| Compound | Symmetry | System | Theory | Remark | Result |
|---|---|---|---|---|---|
| anatase titania | - | nickel on the titanium site (Ni_Ti), energetically preferred configuration in each charge state | HSE06 hybrid DFT | the supercell may bias an open shell's anisotropy; not checked against measurements | lowest of the three principal elastic dipole components, charge -2, Fermi level pinned to the VBM (positive = lattice dilation) 0.4 eV; median eigenvalue of P_ij for q = -2 and E_F = E_v (positive = lattice expansion) 9.0 eV; maximum eigenvalue of the elastic dipole tensor P_ij for q = -2 and E_F = E_VBM (positive = expansive) 9.0 eV |
| w-aluminium nitride | - | titanium–carbon complex (Ti_Al–C_N), energetically preferred configuration in each charge state | HSE06 hybrid DFT | not checked against measurements | lowest of the three principal elastic dipole components, charge +1, Fermi level pinned to the VBM (positive = lattice dilation) 7.4 eV; median eigenvalue of P_ij for q = +1 and E_F = E_v (positive = lattice expansion) 7.7 eV; maximum eigenvalue of the elastic dipole tensor P_ij for q = +1 and E_F = E_VBM (positive = expansive) 7.7 eV |
| C | Fd-3m | Al on C's site next to a vacancy of C, in its lowest form at each charge | DD-r2SCAN | - | lowest of the three principal elastic dipole components, charge -1, Fermi level pinned to the VBM (positive = lattice dilation) -9.9 eV; median eigenvalue of P_ij for q = -1 and E_F = E_v (positive = lattice expansion) 26.4 eV; maximum eigenvalue of the elastic dipole tensor P_ij for q = -1 and E_F = E_VBM (positive = expansive) 26.4 eV |
| ferroelectric orthorhombic hafnium dioxide | - | carbon–carbon complex (C_O–C_O), energetically preferred configuration in each charge state | DD-r2SCAN | not checked against measurements | lowest eigenvalue of the elastic dipole tensor in charge state 0 (positive for lattice expansion) -5.2 eV; intermediate eigenvalue of the elastic dipole tensor in charge state 0 (positive for lattice expansion) 11.3 eV; largest principal value of the elastic dipole tensor in charge state 0 (positive for lattice expansion) 24.8 eV |
| rhombohedral LaAlO3 | R-3c | vacancy of O, in its lowest form at each charge | HSE06 hybrid DFT | rough, as the host's stress is far from linear; not checked against measurements | lowest of the three principal elastic dipole components, charge +2, Fermi level pinned to the VBM (positive = lattice dilation) -0.5 eV; median eigenvalue of P_ij for q = +2 and E_F = E_v (positive = lattice expansion) -0.2 eV; maximum eigenvalue of the elastic dipole tensor P_ij for q = +2 and E_F = E_VBM (positive = expansive) 2.0 eV |
| sinoite (disilicon dinitride oxide) | - | oxygen–fluorine complex (O_N–F_O), energetically preferred configuration in each charge state | DD-r2SCAN | not checked against measurements | lowest eigenvalue of the elastic dipole tensor in charge state 0 (positive for lattice expansion) -12.6 eV; intermediate eigenvalue of the elastic dipole tensor in charge state 0 (positive for lattice expansion) -6.1 eV; largest principal value of the elastic dipole tensor in charge state 0 (positive for lattice expansion) 6.8 eV |
| wurtzite gallium(III) nitride | #186 | chlorine at an interstitial site (Cl_i), lowest-energy state along the hop path | DFT (PBEsol) | a rival form or path lies close; not checked against measurements | lowest of the three principal elastic dipole components, charge -1, Fermi level pinned to the VBM (positive = lattice dilation) 15.7 eV; median eigenvalue of P_ij for q = -1 and E_F = E_v (positive = lattice expansion) 15.7 eV; maximum eigenvalue of the elastic dipole tensor P_ij for q = -1 and E_F = E_VBM (positive = expansive) 43.2 eV |
| monoclinic zirconium oxide | - | fluorine on the oxygen site (F_O), energetically preferred configuration in each charge state | HSEsol | the supercell may bias an open shell's anisotropy; not checked against measurements | lowest eigenvalue of the elastic dipole tensor in charge state 0 (positive for lattice expansion) 0.3 eV; intermediate eigenvalue of the elastic dipole tensor in charge state 0 (positive for lattice expansion) 1.8 eV; largest principal value of the elastic dipole tensor in charge state 0 (positive for lattice expansion) 4.3 eV |